1. reaction Ir(EtCp)(chd)* + O* → Ir(EtCp)* + cyclo[CH(O)CHCH2CH2CHCH]* on Ir(111) precovered with 7.4 O per nm², 1.61 nm² cell, chd: 1,3-cyclohexadiene: harmonic transition-state theory on rev-vdW-DF2 (remark: this method missed its lab check on clean surfaces' barriers; includes a transfer of charge that depends on the cell, and is probably overstated; an adsorbed state may be short-lived; DFT didn't follow the whole path; may be too fast, as any rise to the separated fragments isn't counted) log10 of the forward rate constant in s⁻¹ (200 °C, per site at unit coverages) -2.9, log10 of the forward rate constant in s⁻¹ (300 °C, per site at unit coverages) -0.3, log10 of the forward rate constant in s⁻¹ (400 °C, per site at unit coverages) 1.5